* ordered Ge<sub>0.8</sub>Si<sub>0.2</sub> (space group P4<sub>1</sub>2<sub>1</sub>2): DFT (r2SCAN) net magnetic moment 0.0 μB per atom
* CsMoBr4 (space group R3m, #160): DFT (r2SCAN) formation energy -1.3 eV per atom
* post-perovskite calcium iridate, (023) slab: DFT (r2SCAN) surface energy 1.5 J/m²
* Bi2MgO6 (space group P42/mnm): r2SCAN+rVV10 net magnetic moment 0.0 μB per atom
* delafossite AgLuO<sub>2</sub>, (01-12) slab: DFT (r2SCAN) ionization potential 5.3 eV
* tantalum rhenium boride (TaRe<sub>2</sub>B) (space group Cmcm): DFT-PBEsol volume 13 Å³ per atom
* platinum titanium oxide (Pt<sub>2</sub>TiO<sub>6</sub>) (space group Pbcn): r2SCAN+U, Reuss's bound at 300 K Reuss bulk modulus at 300 K by r2SCAN+U 227.7 GPa
* kesterite Cu2ZnGeS4 (space group I-4): hybrid DFT (HSE06) calculated band gap 2.0 eV [expt.: band gap = 1.85 eV (kesterite, direct)]
* VW4 (space group R-3m), (01-15) surface: DFT (r2SCAN) work function 4.8 eV
* GeSiBr (space group P-3m1): rev-vdW-DF2 net magnetic moment 0.0 μB per atom
* thallium zirconium telluride (Tl<sub>4</sub>Zr<sub>3</sub>Te<sub>8</sub>) (space group P4<sub>1</sub>32): r2SCAN+rVV10 calculated band gap 1.0 eV
* inverse perovskite InTi<sub>3</sub>N: DFT (r2SCAN) spin polarisation of the current, negative for the minority spin 0.00 %, lowest plasma frequency of any direction 1.00 eV, highest plasma frequency of any direction 1.00 eV, resistivity times mean free path 67.7 10⁻¹⁶ Ω m², resistivity times mean free path, along the best axis 67.7 10⁻¹⁶ Ω m², resistivity times mean free path, along the worst axis 67.7 10⁻¹⁶ Ω m²
* In<sub>4</sub>SeS<sub>4</sub> (space group I4/m): DFT-PBEsol shear modulus 30 GPa, Young's modulus 78 GPa
* Th3Pd5-type Er<sub>3</sub>Si<sub>5</sub>: r2SCAN+rVV10 density 7.11 g/cm³, energy above competing phases 8 meV/atom, states at Fermi level 0.30 per eV per atom
* lithium calcium scandium oxide (Li<sub>2</sub>Ca<sub>6</sub>Sc<sub>4</sub>O<sub>11</sub>) (space group Pmmm): DFT (r2SCAN) calculated band gap 0.0 eV
* Cs2DyAg3Te4 (space group Pnma, #62), (2 0 1) facet: r2SCAN+rVV10 surface energy 0.3 J/m²
* thallium vanadium oxide (TlV<sub>3</sub>O<sub>9</sub>) (space group Cc), (11-1) slab: r2SCAN+rVV10 surface energy 0.7 J/m²
* Al<sub>2</sub>Si<sub>2</sub>O<sub>7</sub> (space group C2/c): hybrid DFT (HSE06) calculated band gap 7.2 eV
* mercury nickel oxide (HgNiO<sub>2</sub>) (space group R-3m), temperature: 300, mass of: Hg, mass: 63.5: Boltzmann equation in PET-OMat, on a structure that the potential relaxed and DFT didn't, with Hg's mass set to 63.5 mean lattice thermal conductivity at 300 K by the Boltzmann equation in a learned potential, with one element's mass changed 20.25 W/(m K), lattice thermal conductivity in its best direction at 300 K by the Boltzmann equation in a learned potential, with one element's mass changed 30.01 W/(m K), lattice thermal conductivity in its worst direction at 300 K by the Boltzmann equation in a learned potential, with one element's mass changed 15.37 W/(m K), ratio of the best direction's lattice thermal conductivity to the worst's at 300 K by the Boltzmann equation in a learned potential, with one element's mass changed 1.95, mean lattice thermal conductivity with one isotope of each element at 300 K by the Boltzmann equation in a learned potential, with one element's mass changed 20.57 W/(m K), mean width of the phonons, as a share of their frequency, at 300 K by the Boltzmann equation in a learned potential, with one element's mass changed 1.82 %
* intermetallic ThNiSn (space group P6<sub>3</sub>mc): DFT (r2SCAN) bulk modulus 102 GPa
* hafnium indium phosphide (Hf<sub>3</sub>In<sub>2</sub>P<sub>2</sub>) (space group R-3m), (10-14) slab: DFT (r2SCAN) work function 3.7 eV
* Zn2AuInTe4 (space group I-4): r2SCAN+rVV10 formation energy -0.4 eV per atom
* Sn<sub>2</sub>Ca<sub>5</sub>Ge<sub>2</sub>Te<sub>3</sub> (space group P4/mmm): DFT (r2SCAN) bulk modulus 43 GPa
* dysprosium beryllium zirconium sulfide (Dy<sub>3</sub>BeZrS<sub>7</sub>) (space group P6<sub>3</sub>): r2SCAN+rVV10 formation energy -2.0 eV per atom